Relaxed structures from a DFT study of the aqueous cleavage of the In-O bond of InF2(H2O)-OIn(OH)2(H2O) (a cluster model of In2O3) by H2O2 (keeping its O-O bond); 3 further explicit waters

They can include metastable forms and fragments. Learned potentials proposed many of the starting structures.

The reactants' complex (2 F, 14 H, 2 In and 10 O atoms, singlet), relaxed in B3LYP-D4 in a continuum of water:
28
pbc="F F F"
O -2.107 -2.356 -0.67
In -1.886 -0.416 -1.361
O -2.475 -0.032 -3.271
O -2.331 0.907 0.193
O 0.212 -0.144 -0.953
In 1.014 -0.817 0.975
O 3.838 1.314 0.066
F 1.717 -1.544 2.767
F 2.843 -1.154 0.007
O 0.082 2.557 -1.107
O -0.412 2.703 0.242
O 1.535 1.295 1.479
O 0.166 -2.82 0.459
O -0.904 -0.279 2.019
H -2.344 -2.965 -1.387
H -2.447 0.926 -3.422
H -3.274 1.112 0.291
H 0.827 1.893 1.118
H 3.781 1.736 -0.805
H 3.605 0.366 -0.088
H 0.297 1.585 -1.141
H -1.234 2.116 0.247
H 2.372 1.52 0.991
H 0.757 -0.523 -1.662
H 0.045 -3.394 1.233
H -0.752 -2.723 0.016
H -1.37 -1.06 2.358
H -1.556 0.196 1.409

The products' complex (2 F, 14 H, 2 In and 10 O atoms, singlet), relaxed in B3LYP-D4 in a continuum of water:
28
pbc="F F F"
O 1.099 -0.155 -4.208
In 0.733 -0.107 -2.209
O 1.15 1.869 -1.389
O 1.838 -1.202 -0.84
O -1.246 -0.178 -1.602
In -0.332 0.572 2.107
O -1.176 -1.069 0.864
F 0.45 2.054 3.326
F -0.466 -0.752 3.682
O -0.491 2.026 0.489
O -1.799 1.995 -0.144
O 1.732 -0.03 1.49
O -2.512 1.258 2.346
O 0.558 -3.101 0.558
H 2.019 -0.425 -4.359
H 0.999 2.593 -2.018
H 2.74 -1.368 -1.157
H 1.81 -0.46 0.574
H -0.589 -1.873 0.835
H -1.271 -0.787 -0.095
H 0.476 2 -0.59
H -1.715 1.217 -0.768
H 2.355 0.714 1.496
H -1.844 -0.563 -2.26
H -3.14 0.534 2.503
H -2.674 1.565 1.42
H 1.093 -2.52 -0.045
H 0.204 -3.805 -0.006

An intermediate (2 F, 14 H, 2 In and 10 O atoms, singlet), relaxed in B3LYP-D4 in a continuum of water:
28
pbc="F F F"
O 3.066 -0.79 0.038
In 1.841 0.61 -1.285
O 3.425 1.615 -2.096
O 0.851 -1.056 -2.046
O 0.94 1.139 0.561
In -0.25 -0.281 1.682
O -1.674 -1.777 2.667
F 1.451 -1.498 1.92
F 0.054 0.623 3.523
O -2.027 0.846 1.167
O -3.229 0.08 1.467
O -0.714 -1.608 -0.086
O 0.368 2.072 -2.207
O -2.039 1.308 -1.444
H 3.395 -1.569 -0.437
H 4.25 1.187 -1.819
H -0.602 -2.548 0.126
H 0.332 -0.808 -2.827
H -2.525 -1.335 2.436
H -1.624 -1.775 3.637
H 0.486 1.994 0.497
H -3.694 0.662 2.094
H -0.115 -1.427 -0.898
H 0.394 2.105 -3.177
H -0.569 1.794 -1.953
H 2.493 -1.135 0.786
H -2.044 1.111 -0.459
H -2.241 0.46 -1.869

An intermediate (2 F, 14 H, 2 In and 10 O atoms, singlet), relaxed in B3LYP-D4 in a continuum of water:
28
pbc="F F F"
O -0.126 -1.502 -1.906
In -0.452 0.526 -2.268
O -0.47 1.394 -4.103
O -2.018 0.987 -0.954
O 1.039 1.158 -0.887
In 1.241 0.177 1.029
O 1.823 -1.601 -0.159
F 3.167 0.838 1.332
F 1.21 -0.932 2.796
O -1.311 -1.8 0.466
O -1.018 -0.464 0.914
O 0.354 1.951 2.038
O 1.596 -3.4 1.864
O -1.386 3.142 0.488
H -0.277 -2.083 -2.667
H 0.135 0.91 -4.687
H -2.904 0.792 -1.296
H -2.16 3.493 0.954
H 1.742 -2.411 0.409
H 1.164 -1.694 -0.912
H -0.909 -1.817 -0.454
H -1.536 0.131 0.257
H -0.347 2.425 1.481
H 1.068 2.123 -0.797
H 0.767 -3.903 1.877
H 1.404 -2.576 2.375
H -0.067 1.739 2.887
H -1.728 2.397 -0.08

An intermediate (2 F, 14 H, 2 In and 10 O atoms, singlet), relaxed in B3LYP-D4 in a continuum of water:
28
pbc="F F F"
O 1.497 -0.036 -1.684
In 0.853 -1.787 -0.75
O -0.715 -2.035 -2.38
O 2.266 -1.289 0.942
O -0.711 -1.24 0.581
In -0.865 0.775 1.363
O 1.118 0.683 2.122
F -2.464 1.176 0.083
F -2.026 0.294 2.997
O 0.406 1.787 -0.349
O 1.538 2.452 0.255
O -2.27 0.102 -2.318
O 1.47 -3.716 -1.03
O -0.963 2.961 2.089
H 0.853 1.051 -0.954
H -1.336 -1.243 -2.365
H -1.272 -2.823 -2.278
H 2.399 -2.036 1.546
H 1.858 -0.534 1.501
H 1.18 0.813 3.08
H -1.566 -1.535 0.231
H 1.644 1.899 1.085
H -1.891 0.79 -2.887
H -2.334 0.515 -1.418
H 2.184 -3.917 -0.407
H 1.212 -0.017 -2.61
H -0.266 3.501 1.676
H -1.798 3.411 1.879

The products' complex (2 F, 14 H, 2 In and 10 O atoms, singlet), relaxed in B3LYP-D4 in a continuum of water:
28
pbc="F F F"
O 1.368 0.143 -3.875
In 0.872 -0.268 -1.928
O 0.897 1.854 -1.187
O 2.22 -0.683 -0.398
O -1.101 -0.513 -1.262
In -0.44 0.58 2.41
O -0.88 -1.27 1.198
F -0.005 2.228 3.589
F -0.443 -0.684 4.04
O -0.797 1.876 0.706
O -2.06 1.578 0.05
O 1.696 0.253 1.907
O -2.725 0.801 2.511
O 0.833 -2.503 -2.601
H 1.567 1.088 -3.963
H 0.6 2.489 -1.859
H 2.394 -1.634 -0.336
H 1.897 -0.127 0.963
H -0.165 -1.923 1.263
H -0.983 -1.058 0.209
H 0.224 1.919 -0.408
H -1.815 0.796 -0.529
H 2.24 1.051 2.006
H -1.633 -1.072 -1.847
H -3.201 -0.032 2.66
H -2.879 1.042 1.562
H 0.656 -3.124 -1.875
H 1.664 -2.807 -3.003

The reactants' complex (2 F, 14 H, 2 In and 10 O atoms, singlet), relaxed in B3LYP-D4 in a continuum of water:
28
pbc="F F F"
O -0.463 -1.901 0.981
In 1.025 -0.515 1.477
O 2.505 -1.589 0.082
O -0.429 0.803 2.57
O 0.863 0.874 -0.111
In -1.081 1.319 -1.007
O -1.49 2.31 0.818
F -2.718 1.966 -2.093
F -0.445 0.079 -2.598
O 0.864 -2.051 -1.984
O -0.133 -2.94 -1.442
O 0.056 3.073 -1.985
O -2.242 -0.47 -0.245
O 2.292 -0.52 3.081
H 0.346 -1.223 -2.227
H 2.815 -2.44 0.432
H -0.52 3.792 -2.296
H -0.896 1.453 1.905
H -2.445 2.412 0.943
H -0.008 1.352 3.25
H 1.515 0.686 -0.803
H -0.237 -2.615 -0.496
H 0.696 3.494 -1.386
H 1.984 -1.802 -0.744
H -1.622 -1.08 0.277
H -0.743 -2.459 1.722
H 3.104 -0.998 2.851
H -2.594 -1.01 -0.971
